With DFT (LDA), we obtain for Co2VTa3 [Fmm2] (remark: doubtful: it includes the strain energy of another functional's geometry) a formation energy from the elements of -0.2 eV per atom.